| compound | symmetry | case | method | remark | result |
|---|---|---|---|---|---|
| monoclinic O2Zr | - | C_O–Cl_O complex, charge +3, at a 3-fold site of O, C1 symmetry, local vibrational mode: the only one, mainly a stretch of O-C | PBEsol at r2SCAN's lattice | its lab check passed, but had no case like this | ω_harm 915 cm-1 |
| low quartz (O2Si) | - | As_Si center, charge 0, spin 1/2, about C2 symmetry, nucleus: Si with 4 O at 1.60 to 1.62 Å, 4.55 Å from the atom with the most spin, mean of 2 alike | r2SCAN on HSE06 geometries | this charge is never the stable one; the isotropic part lacks core polarization | ²⁹Si a_iso 0.76 MHz; silicon-29 dipolar hyperfine coupling constant (A∥ − A_iso)/2 -0.21 MHz |
| 4H-CSi | P63mc, no. 186 | S_Si center, 4H polytype, charge 0, on the Si site with 4 C at 1.88 to 1.89 Å, atom: S with 3 C at 1.80 to 1.81 Å, part of the defect | r2SCAN | - | ground-state Bader charge of S 0.27 e |
| amorphous InGaZnO4 (cooled at 270 K/ps) | - | O atom (neighbours Ga at 1.91 Å (which has 4 O), Zn at 1.94 Å (3 O), Zn at 2.02 Å (3 O), Zn at 2.21 Å (6 O); 3.03 Å from the defect) at an O vacancy (charge 0; the missing O was bonded to 1 In, 1 Ga and 2 Zn; nearest metals Ga at 1.5 Å, In at 1.9 Å, Zn at 2.2 Å, Zn at 2.5 Å and In at 3.5 Å), 1 eV broadening, energy scale calibrated to ZnO's measured peak | r2SCAN with half a core hole | not checked against measurements; a learned potential made the glass | O K-edge XANES peak height (absolute cross section, peak 1 of 2) 0.81 Mb; peak absorption cross section at the oxygen K edge (2nd peak out of 2) 1.42 Mb |
| aqueous C6H14NO3⁻ | - | singlet, protonated at alcohol O ×2; ligand, in any protonation state: triethanolamine | B3LYP-D4/C-PCM with no outer waters | - | O–H bond length for the most positively charged H 1.025 Å; zero-point energy (ZPE) 543.0 kJ mol⁻¹ |
| reaction Mo(C6H6)* → Mo(cyclo[CCHCHCHCHCH])* + H* on Mo/N-terminated β-Mo2N(001) | - | - | harmonic transition-state theory on rev-vdW-DF2 | this method missed its lab check on barriers | log10 of the forward rate coefficient in s⁻¹ at 200 °C 5.7; log10 of the forward rate coefficient in s⁻¹ at 300 °C 6.8; log10 of the forward rate coefficient in s⁻¹ at 400 °C 7.6; log10 k_b (s⁻¹ per site, unit coverages) at 300 °C 6.9 |
| α-PbO2-type TiO2 with 1 La for Ti and 1 V for Ti in 8 formula units | - | lowest arrangement found, stress-free, space group P1 | r2SCAN+rVV10 | not checked against measurements; the α-PbO2-type cell is partly reconstructed; the α-PbO2-type cell's phonons weren't tested | shortest crystallographic axis length 4.707 Å; middle lattice parameter 4.938 Å; maximum cell edge length, max(a, b, c) 5.623 Å; formula unit volume V_fu 32.66 Å3; max. displacement from ideal site 0.51 Å |
| reaction of H3O⁺(aq) with the SiCN model cluster Si(CH3)(OH)2-NHSiH3 that hydrolyzes the Si–N bond | - | extra explicit waters: 3, etchant: 1 M, mechanism: associative | r2SCAN-D4/SMD//B3LYP-D4 | this method missed its lab check; ωB97M-V's Si-N barriers are far below those from measured etch rates | Gibbs free energy barrier at 25 °C (largest rise from the reactants or any preceding minimum) 42.0 kJ mol⁻¹; lg(k/s⁻¹) per bond from Eyring theory at 25 °C and c(etchant) = 1 mol/L 5.4 |